Calculated properties

Crystal, Symmetry, Method, Result
thallium vanadium oxide TlV2O6, "C2/m, no. 12", r²SCAN, mean Bader basin volume V_Bader of Tl 19.7 Å^3; mean Bader basin volume V_Bader of V 7.3 Å^3; mean Bader basin volume V_Bader of O 15.9 Å^3
AcMoO4, I41/a, r2SCAN+U, mean Bader basin volume V_Bader of Ac 20.7 Å^3; mean Bader basin volume V_Bader of Mo 11.7 Å^3; mean Bader basin volume V_Bader of O 14.9 Å^3
Fe-Co-Ga compound FeCo6Ga, "P-6m2, no. 187", r²SCAN, mean Bader basin volume V_Bader of Fe 10.7 Å^3; mean Bader basin volume V_Bader of Co 11.2 Å^3; mean Bader basin volume V_Bader of Ga 11.8 Å^3
Pb2Bi2Te5, P-3m1, r2SCAN+rVV10, mean Bader basin volume V_Bader of Pb 30.5 Å^3; mean Bader basin volume V_Bader of Bi 27.7 Å^3; mean Bader basin volume V_Bader of Te 40.1 Å^3
Y6GaTe3S2, "C2/m, no. 12", r2SCAN+rVV10, mean Bader basin volume V_Bader of Y 16.6 Å^3; mean Bader basin volume V_Bader of Ga 34.4 Å^3; mean Bader basin volume V_Bader of Te 39.2 Å^3; mean Bader basin volume V_Bader of S 28.7 Å^3
terbium scandium antimonide TbScSb, "P4/nmm, no. 129", r2SCAN+rVV10, mean Bader basin volume V_Bader of Tb 21.9 Å^3; mean Bader basin volume V_Bader of Sc 15.5 Å^3; mean Bader basin volume V_Bader of Sb 38.9 Å^3
actinium silver indium fluoride AcAg2InF8, "P2/m, no. 10", r²SCAN, mean Bader basin volume V_Bader of Ag 19.4 Å^3; mean Bader basin volume V_Bader of In 11.4 Å^3; mean Bader basin volume V_Bader of Ac 21.4 Å^3; mean Bader basin volume V_Bader of F 13.9 Å^3
Ca2RhIr3, R-3m, r²SCAN, mean Bader basin volume V_Bader of Ca 12.2 Å^3; mean Bader basin volume V_Bader of Rh 18.9 Å^3; mean Bader basin volume V_Bader of Ir 21.0 Å^3
Ca-Cu-Ag compound Ca3CuAg3, "C2/m, no. 12", r²SCAN, mean Bader basin volume V_Bader of Ca 15.7 Å^3; mean Bader basin volume V_Bader of Cu 21.6 Å^3; mean Bader basin volume V_Bader of Ag 33.7 Å^3
C22H42Cl4N4Pd, "C2/m, no. 12", r2SCAN+rVV10, mean Bader basin volume V_Bader of N 10.9 Å^3; mean Bader basin volume V_Bader of H 6.4 Å^3; mean Bader basin volume V_Bader of Pd 21.9 Å^3; mean Bader basin volume V_Bader of C 8.9 Å^3; mean Bader basin volume V_Bader of Cl 31.6 Å^3
orthorhombic EuF3, -, r²SCAN, mean Bader basin volume V_Bader of Eu 13.8 Å^3; mean Bader basin volume V_Bader of F 12.3 Å^3
Rb2YbI4, I4/mmm, r2SCAN+rVV10, mean Bader basin volume V_Bader of Rb 32.9 Å^3; mean Bader basin volume V_Bader of Yb 17.1 Å^3; mean Bader basin volume V_Bader of I 57.1 Å^3
Hf-Zr-Au compound Hf2ZrAu6, "C2/m, no. 12", r²SCAN, mean Bader basin volume V_Bader of Hf 13.3 Å^3; mean Bader basin volume V_Bader of Zr 13.1 Å^3; mean Bader basin volume V_Bader of Au 21.5 Å^3
ZrTi2Ni3PdAs4, "Pm, no. 6", r²SCAN, mean Bader basin volume V_Bader of Zr 13.5 Å^3; mean Bader basin volume V_Bader of Ti 10.4 Å^3; mean Bader basin volume V_Bader of Ni 13.0 Å^3; mean Bader basin volume V_Bader of Pd 17.9 Å^3; mean Bader basin volume V_Bader of As 20.3 Å^3
Ba2Pt2Al, C2/c, r²SCAN, mean Bader basin volume V_Bader of Ba 26.7 Å^3; mean Bader basin volume V_Bader of Pt 31.3 Å^3; mean Bader basin volume V_Bader of Al 15.1 Å^3
AcAlSeO6, "P312, no. 149", r²SCAN, mean Bader basin volume V_Bader of Al 3.2 Å^3; mean Bader basin volume V_Bader of Ac 22.2 Å^3; mean Bader basin volume V_Bader of Se 6.3 Å^3; mean Bader basin volume V_Bader of O 13.7 Å^3